Computed values

formula; space group; system; method; remark; result
La₂Ni₂I; P6̄m2; -2.25% biaxial strain parallel to (112̄0); PBEsol; -; volume per atom 24 Å³/atom
PCl5; P21/c; -; PBE+D3(BJ); without LO-TO splitting; ω_max(Γ) 565 cm-1
Ag2Ga2SSe3; P3m1; -; optB88-vdW; doubtful: it includes the strain energy of another functional's geometry; heat of formation -0.1 eV atom⁻¹
AgInO; P4/mmm; P = 2.5 GPa; PBEsol; without LO-TO splitting; ω_max(Γ) 345 cm-1
IrCoGeSi; P2₁; -0.75% [100] uniaxial strain; PBE; -; "E(ε) − E(0) 0.328 meV/atom; σ (uniaxial, tension positive) -1.057 GPa"
BaNCSCl; P2₁/m; -; PBEsol; doubtful; hole eff. mass (directional harmonic avg.) 2.663 m₀
NbSSe; R3m; -; MACE-MPA-0 (machine-learned potential); doubtful: it includes the strain energy of another functional's geometry; heat of formation -0.9 eV atom⁻¹
L10 NiFe; -; P = 5 GPa; PBEsol; without LO-TO splitting; ω_max(Γ) 314 cm-1
W7Re; C2/m; -; GFN1-xTB (tight binding); -; volume per atom 17 Å³/atom
TiNbO4; Pmma; -1.5% uniaxial strain along [010]; PBEsol; -; computed E_gap 0.0 eV
Sc₂AlN₃; P3̄m1; +2.4% [0001] uniaxial strain; PBE; -; "lattice parameter a 3.095 angstrom; c 7.735 angstrom; D_calc 4.114 g/cm3; mean nearest-neighbour (NN) spacing 2.186 angstrom; minimum first-shell coordination distance d_min of Al 2.130 angstrom; longest Al–X distance (X = first-shell neighbor) 2.130 angstrom"
KLaTi₂O₆; P4/mmm; -; PBE; -; volume per atom 12 Å³/atom
YPtBi; F-43m; -; r²SCAN; without LO-TO splitting; ω_max(Γ) 162 cm-1
KNaO; F4̄3m; P = 10 GPa; GW (G0W0 from PBE); -; computed minimum direct energy gap 4.463 eV
Al₃PAs₂; Imm2; +2% [100] uniaxial strain; PBE; -; "minimum optical phonon frequency ω_min at the Γ point (imaginary modes negative) 98.12 cm-1; ⟨ε_∞⟩ 9.123"
ZrSi₂C₃; P6₃mc; -; PBEsol; -; minimum optical phonon frequency ω_min at the Γ point (imaginary modes negative) -46.76 cm-1
NbW₃S₈; Cm; -; LDA; -; N(E) within ~0.4 eV of E_F 0.310 states/eV per atom
ZrTaC₂; P4/mmm; -; LDA; -; volume per atom 12 Å³/atom
BaSrZrGeO₆; F4̄3m; -; MACE-MPA-0 (machine-learned potential); -; bulk modulus K 153 GPa
alpha-Ti; -; +1.5% biaxial strain parallel to (0001); GFN1-xTB (tight binding); -; "E(ε) − E(0) 7.806 meV/atom; average in-plane stress (tensile positive) 3.667 GPa"
Nb4Se3; R-3m; -; PBEsol; -; volume per atom 18 Å³/atom
Al2AsP; R-3m; -; PBE; -; computed E_gap 0.0 eV
Au₂CuInSn₄; P2/m; -; r²SCAN; -; "lattice parameter a 5.491 angstrom; b lattice parameter 4.375 angstrom; c 7.781 angstrom; D_calc 9.307 g/cm3; mean nearest-neighbour (NN) spacing 2.715 angstrom; conventional-cell β 91.80 deg"
Na₈MnO₆; P6₃cm; -; r²SCAN; -; net magnetization 0.2 Bohr magnetons per atom